DFT results

PBEsol gives Sc2HgIn (Fm-3m) a density of states within about 0.2 eV of the Fermi energy of 0.989 states/eV per atom and a Fermi-surface average of vF of 2.361 10⁵ m/s.
PBEsol predicts that Ca4AsTe2Cl (I4/mmm) has a ΔEf of -1.65 eV/atom.
PET-OMAD-S (machine-learned potential) predicts that AlInSc2N4 (R-3m) (biaxially strained by -1.5% in the (0001) plane) has an atomic volume of 10.5 Å³/atom.
PET-MAD-S 1.6 (machine-learned potential) predicts that InOsMoLi (F-43m) (remark: without LO-TO splitting) has a highest phonon wavenumber at q = 0 (without LO–TO splitting) of 391 cm^-1.